1. oxygen-vacancy–hydrogen complex near the interface of an amorphous Al<sub>2</sub>O<sub>3</sub> film on amorphous SiO<sub>2</sub>, in the amorphous Al<sub>2</sub>O<sub>3</sub>, 1.2 Å away from interface 2: HISS (remark: one site in one model; a metastable level in HSE06; the same calculation in HSE06 missed its lab check) defect level (+1/0) above E<sub>V</sub> of a-Al<sub>2</sub>O<sub>3</sub> 5.93 eV, defect level (0/-1) above E<sub>V</sub> of a-Al<sub>2</sub>O<sub>3</sub> 3.92 eV